Computed values

PBEsol ΔSCF on r2SCAN+rVV10 geometries gives a surface O atom (bonded to H and 3 Y; 0.6 Å below the adsorbate-free surface's top heavy atom) beside reacted acetic acid (split into C2H3O2 (on Y) and H (on O)) on hydroxylated (111)-oriented slab of bixbyite Y₂O₃ with 3.1 bridged OH groups per nm² (coverage 0.52 per nm²) (remark: its lab check passed, but had no case like this; other products may be lower) an O 1s core ionization energy (relative to the vacuum level of the surface with no adsorbate, calibrated using one experimental peak) of 535.77 eV and a XPS chemical shift of O 1s from the substrate component of 2.62 eV. PBEsol ΔSCF on r2SCAN+rVV10 geometries predicts that a surface O atom (bonded to 3 La, and to Mo of the adsorbate; 0.8 Å below the adsorbate-free surface's top heavy atom) beside intact adsorbed MoO2Cl2 on hydroxylated hexagonal La₂O₃(0001) surface at a coverage of 10.0 OH nm⁻² (coverage 0.83 per nm²) (remark: its lab check passed, but had no case like this; one of several forms of this termination; the surface is metastable, as it has a lower form; partly dissociated, with a bond stretched by over 18%; a bond of the surface opens; a little less sure, as it converged slowly) has an O 1s core ionization energy (relative to the vacuum level of the surface with no adsorbate, calibrated using one experimental peak) of 534.00 eV. r2SCAN ΔSCF on r2SCAN+rVV10 geometries predicts that an O atom (bonded to H and O) of intact adsorbed H2O2 on F-terminated m-HfO₂(1̄11) (18.3 F nm⁻²) (coverage 0.76 per nm²) (remark: its lab check passed, but had no case like this; the surface is metastable, as it has a lower form; a bond of the surface opens; less sure, as electrons probably drifted into a level that the hole pulls down) has an O 1s core ionization energy (relative to the vacuum level of the surface with no adsorbate, calibrated using one experimental peak) of 541.45 eV, a XPS chemical shift of O 1s from the substrate component of 3.61 eV and a screening component of the substrate-referenced oxygen 1s binding-energy shift of 1.74 eV. HSE06 ΔSCF on r2SCAN+rVV10 geometries gives a surface O atom (bonded to Si, and to C of the adsorbate; 1.3 Å below the adsorbate-free surface's top heavy atom) beside reacted CO (turned into C2H3O (with CH3 from the slab, on O)) on (101) surface of α-cristobalite SiO₂ with OCH₃ at a coverage of 4.9 nm⁻² (coverage 0.61 per nm²) (remark: its lab check passed, but had no case like this; other products may be lower) an O 1s core ionization energy (relative to the vacuum level of the surface with no adsorbate, calibrated using one experimental peak) of 537.55 eV and a XPS chemical shift of O 1s from the substrate component of 0.75 eV. HSE06 ΔSCF on r2SCAN+rVV10 geometries predicts that a surface O atom (bonded to 2 H and Zn; donating an H bond to O; 0.6 Å above the adsorbate-free surface's top heavy atom) beside intact adsorbed CO on hydroxylated wurtzite ZnO(0001) (5.6 bridging OH/nm²) (coverage 0.92 per nm²) (remark: the slab has an unscreened polarization field; the slab's own field lowers the top's lines by roughly 0.2 eV against the substrate's; a bond of the surface opens) has an O 1s core ionization energy (relative to the vacuum level of the surface with no adsorbate, calibrated using one experimental peak) of 536.62 eV and a XPS chemical shift of O 1s from the substrate component of 3.50 eV. PBEsol ΔSCF on r2SCAN+rVV10 geometries predicts that a surface O atom (bonded to Zn and 2 Ga, and to Zr of the adsorbate; 0.5 Å below the adsorbate-free surface's top heavy atom) beside the adsorbed product of the step O-H* + O-Zr(C5H5)(NMe2)2* → (O)2Zr(C5H5)(NMe2)* + HNMe2 (earlier: ZrCp(NMe2)3 binds at O-H and loses NMe2 as HNMe2) on amorphous InGaZnO4 with 6.9 OH per nm² (coverage 0.86 per nm²) (remark: its lab check passed, but had no case like this; one small patch, and a learned potential made the glass; the surface is metastable, as it has a lower form; the product may have lower forms) has an O 1s core ionization energy (relative to the vacuum level of the surface with no adsorbate, calibrated using one experimental peak) of 535.64 eV and a XPS chemical shift of O 1s from the substrate component of 1.00 eV. r2SCAN ΔSCF on r2SCAN+rVV10 geometries gives an O atom (bonded to C and Ti, and to Rh of the surface; one of 3 alike) of intact adsorbed Ti(OMe)4 on clean Rh(111) surface (coverage 1.01 per nm²) (remark: its lab check passed, but had no case like this) a binding energy of the O 1s photoemission line (zero at the Fermi level, calibrated using one measured line) of 530.78 eV. RPBE ΔSCF on r2SCAN+rVV10 geometries gives an O atom (bonded to C and Si; one of 2 alike) of intact adsorbed Si(OMe)4 on bare Cu(111) (coverage 1.14 per nm²) (remark: its lab check passed, but had no case like this; the hole is probably overscreened in this small cell) a binding energy of the O 1s photoemission line (zero at the Fermi level, calibrated using one measured line) of 533.14 eV. RPBE ΔSCF on r2SCAN+rVV10 geometries gives an O atom (bonded to C; one of 2 alike) of intact adsorbed dicobalt hexacarbonyl tert-butylacetylene on clean Mo(110) surface (coverage 0.65 per nm²) (remark: its lab check passed, but had no case like this; partly dissociated, with a bond stretched by over 18%; a charge-transfer final state, so the main line may lie higher) a binding energy of the O 1s photoemission line (zero at the Fermi level, calibrated using one measured line) of 532.55 eV. r2SCAN ΔSCF on r2SCAN+rVV10 geometries gives a surface O atom (bonded to 3 Al, and to Ga of the adsorbate; 0.5 Å below the adsorbate-free surface's top heavy atom) beside reacted GaMe3 (split into C2H6Ga (on O) and CH3 (on Al)) on bare amorphous Al2O3 (coverage 0.90 per nm²) (remark: its lab check passed, but had no case like this; one small patch, and a learned potential made the glass; other products may be lower) an O 1s core ionization energy (relative to the vacuum level of the surface with no adsorbate, calibrated using one experimental peak) of 536.56 eV, a XPS chemical shift of O 1s from the substrate component of -0.31 eV, a ΔBE_initial(O 1s) vs. substrate peak of -0.04 eV and a screening component of the substrate-referenced oxygen 1s binding-energy shift of -0.27 eV. r2SCAN ΔSCF on r2SCAN+rVV10 geometries gives a surface O atom (bonded to 3 In, and to Si of the adsorbate; 0.2 Å above the adsorbate-free surface's top heavy atom) beside reacted SiH2Cl2 (split into ClH2Si (on O) and Cl (on In)) on bixbyite In₂O₃ exposing an adsorbate-free (111) plane (coverage 0.56 per nm²) (remark: its lab check passed, but had no case like this; other products may be lower) an O 1s core ionization energy (relative to the vacuum level of the surface with no adsorbate, calibrated using one experimental peak) of 536.73 eV, a XPS chemical shift of O 1s from the substrate component of 1.79 eV, a ΔBE_initial(O 1s) vs. substrate peak of 0.97 eV and a screening component of the substrate-referenced oxygen 1s binding-energy shift of 0.82 eV. r2SCAN ΔSCF on r2SCAN+rVV10 geometries predicts that an O atom (bonded to H and C, and to Si of the surface) of intact adsorbed iPrOH on bare Si0.5Ge0.5(100), with buckled dimers (p(2×2)) (coverage 0.82 per nm²) (remark: one random arrangement of the alloy) has an O 1s core ionization energy (relative to the vacuum level of the surface with no adsorbate, calibrated using one experimental peak) of 539.33 eV. PBEsol ΔSCF on r2SCAN+rVV10 geometries gives a surface O atom (bonded to H and 3 Mg, and to Zr of the adsorbate; donating an H bond to Cl; 0.2 Å above the adsorbate-free surface's top heavy atom; one of 3 alike) beside intact adsorbed ZrCl4 on hydroxylated MgO(111), with 13.1 bridging OH per nm² (coverage 1.09 per nm²) (remark: its lab check passed, but had no case like this) an O 1s core ionization energy (relative to the vacuum level of the surface with no adsorbate, calibrated using one experimental peak) of 534.31 eV and a XPS chemical shift of O 1s from the substrate component of 1.95 eV. PBEsol ΔSCF on r2SCAN+rVV10 geometries predicts that an O atom (in C5HF4O2; bonded to C, and to 3 Ti of the surface; one of 2 alike) of reacted hexafluoroacetylacetone (enol) (split into C5HF4O2 (on Ti), 2 × F (on Ti) and H (on Ti)) on clean Ti(0001) surface (coverage 0.84 per nm²) (remark: its lab check passed, but had no case like this; other products may be lower) has a binding energy of the O 1s photoemission line (zero at the Fermi level, calibrated using one measured line) of 532.81 eV. PBEsol ΔSCF on r2SCAN+rVV10 geometries gives a surface O atom (bonded to 2 Zr, and to Si of the adsorbate; level with the adsorbate-free surface's top heavy atom) beside intact adsorbed Si2H6 on pristine (1̄11) facet of m-ZrO₂ (coverage 0.75 per nm²) (remark: its lab check passed, but had no case like this; at best metastable, as a reacted form is lower) an O 1s core ionization energy (relative to the vacuum level of the surface with no adsorbate, calibrated using one experimental peak) of 535.28 eV and a XPS chemical shift of O 1s from the substrate component of -0.05 eV. HSE06 ΔSCF on r2SCAN+rVV10 geometries gives an O atom (in C2H3O2; bonded to C, and to Sn of the surface) of the adsorbed product of the step OH* + AcOH → OAc* + H2O on hydroxylated rutile SnO₂(110) slab, 4.7 terminal OH and 4.7 μ-OH per nm² (coverage 0.78 per nm²) (remark: its lab check passed, but had no case like this; the product may have lower forms) an O 1s core ionization energy (relative to the vacuum level of the surface with no adsorbate, calibrated using one experimental peak) of 537.17 eV and a XPS chemical shift of O 1s from the substrate component of 1.14 eV. RPBE ΔSCF on r2SCAN+rVV10 geometries gives an O atom (bonded to W, and to Ru of the surface) of intact adsorbed WOCl4 on (2×2)-O/Ru(0001) (0.25 ML, hcp hollow) (coverage 0.99 per nm²) (remark: its lab check passed, but had no case like this; at best metastable, as a reacted form is lower) a binding energy of the O 1s photoemission line (zero at the Fermi level, calibrated using one measured line) of 530.47 eV. r2SCAN ΔSCF on r2SCAN+rVV10 geometries predicts that a surface O atom (bonded to H and 3 Cu; 0.1 Å below the adsorbate-free surface's top heavy atom) beside reacted HBr (split into Br (on Cu) and H (on O)) on bare Cu2O(111) (coverage 0.81 per nm²) (remark: its lab check passed, but had no case like this; another termination may be more stable; the surface is metastable, as it has a lower form; includes a rearrangement of the slab; other products may be lower) has an O 1s core ionization energy (relative to the vacuum level of the surface with no adsorbate, calibrated using one experimental peak) of 537.90 eV, a XPS chemical shift of O 1s from the substrate component of 2.17 eV, a ΔBE_initial(O 1s) vs. substrate peak of 1.05 eV and a screening component of the substrate-referenced oxygen 1s binding-energy shift of 1.12 eV. RPBE ΔSCF on r2SCAN+rVV10 geometries gives an O atom (in Cl3OW; bonded to W, and to Co of the surface) of reacted WOCl4 (split into Cl3OW (on Co) and Cl (on Co)) on clean Co(0001) surface (coverage 1.19 per nm²) (remark: its lab check passed, but had no case like this; other products may be lower) a binding energy of the O 1s photoemission line (zero at the Fermi level, calibrated using one measured line) of 530.31 eV. PBEsol ΔSCF on r2SCAN+rVV10 geometries predicts that an O atom (bonded to 2 H, and to Ti of the surface; donating 2 H bonds to O) of intact adsorbed H2O on clean (101)-oriented anatase-type TiO₂ surface (coverage 0.86 per nm²) has an O 1s core ionization energy (relative to the vacuum level of the surface with no adsorbate, calibrated using one experimental peak) of 539.23 eV and a XPS chemical shift of O 1s from the substrate component of 3.56 eV. PBEsol ΔSCF on r2SCAN+rVV10 geometries predicts that an O atom (bonded to C and Si, and to Ti of the surface; O-C 1.43 Å, O-Si 1.70 Å, O-surface Ti 2.21 Å) of intact adsorbed Si(OEt)4 on clean TiN(100) surface (coverage 0.86 per nm²) (remark: its lab check passed, but had no case like this; the hole is probably overscreened in this small cell) has a binding energy of the O 1s photoemission line (zero at the Fermi level, calibrated using one measured line) of 533.41 eV. r2SCAN ΔSCF on r2SCAN+rVV10 geometries predicts that an O atom (bonded to H and C, and to Al of the surface) of intact adsorbed phenol on bare NiAl(110) (coverage 1.08 per nm²) (remark: its lab check passed, but had no case like this) has a binding energy of the O 1s photoemission line (zero at the Fermi level, calibrated using one measured line) of 533.85 eV. HSE06 ΔSCF on r2SCAN+rVV10 geometries predicts that a surface O atom (bonded to 2 Ga, and to Ga of the adsorbate; 1.8 Å below the adsorbate-free surface's top heavy atom) beside the adsorbed product of the step O-GaEt2* + H2O → O-GaEt(OH)* + C2H6 (earlier: GaEt3 binds at O-H and loses Et as C2H6) on hydroxylated (010) face of beta-Ga₂O₃ bearing 5.8 terminal and 5.8 bridging OH groups per square nanometer (coverage 0.73 per nm²) (remark: its lab check passed, but had no case like this; the product may have lower forms) has an O 1s core ionization energy (relative to the vacuum level of the surface with no adsorbate, calibrated using one experimental peak) of 536.06 eV and a XPS chemical shift of O 1s from the substrate component of 0.30 eV. r2SCAN ΔSCF on r2SCAN+rVV10 geometries gives a surface O atom (bonded to H and Si, and to Si of the adsorbate; donating an H bond to O; level with the adsorbate-free surface's top heavy atom) beside intact adsorbed SiF2 on Si(100)-(2×1) with every dimer capped by one OH and one H, the OH groups aligned on one side of the row (coverage 0.85 per nm²) (remark: its lab check passed, but had no case like this; the surface is metastable, as it has a lower form; at best metastable, as a reacted form is lower) an O 1s core ionization energy (relative to the vacuum level of the surface with no adsorbate, calibrated using one experimental peak) of 537.70 eV. HSE06 ΔSCF on r2SCAN+rVV10 geometries predicts that a surface O atom (bonded to H and Si, and to Al of the adsorbate; donating an H bond to O; 0.1 Å above the adsorbate-free surface's top heavy atom) beside intact adsorbed AlMe3 on 4H-SiC(0001) with each outermost Si capped by one OH (coverage 1.02 per nm²) (remark: its lab check passed, but had no case like this; an idealized termination) has an O 1s core ionization energy (relative to the vacuum level of the surface with no adsorbate, calibrated using one experimental peak) of 537.31 eV. PBEsol ΔSCF on r2SCAN+rVV10 geometries gives an O atom (in C5MoO5; bonded to C; O-C 1.14 Å) of reacted Mo(CO)6 (split into C5MoO5 (on Pd) and CO (on Pd)) on clean Pd(111) surface (coverage 0.95 per nm²) (remark: its lab check passed, but had no case like this; other products may be lower; a charge-transfer final state, so the main line may lie higher) a binding energy of the O 1s photoemission line (zero at the Fermi level, calibrated using one measured line) of 532.21 eV. PBEsol ΔSCF on r2SCAN geometries gives an O atom (bonded to 3 Ti at 2.06 to 2.54 Å and 2 Hf at 2.17 to 2.27 Å; 2.6 Å from the defect's centre; 1.5 Å outside the electrode's outer plane that the polarization points away from) at interstitial H (1.8 Å into the orthorhombic Hf0.5Zr0.5O2 from the electrode's outer plane that the polarization points away from) in a stack of orthorhombic Hf₀.₅Zr₀.₅O₂ thin film between (111)-oriented TiN electrodes (remark: atoms' shifts narrowly missed their lab check; one small model of the interface; the stack's own moments are left out; the oxide's binding energies are probably too high) an O 1s CEBE (zero at E_F, scale calibrated to one measured line) of 531.28 eV.